reaction Al(iPr-amd)(CH3)* → Al(iPr-amd)* + CH3* on Al-terminated NiAl(100), iPr-amd: N,N'-diisopropylacetamidinate / rev-vdW-DF2 (remark: a much lower path may exist) / Al-C separation at the saddle point for the dissociating bond: 2.64 Å / magnitude of the TS imaginary frequency with the slab atoms held fixed: 52 cm⁻¹ / Q_ads^TS (Bader, net): -0.58 e / ZPE correction to the forward barrier: 0.00 eV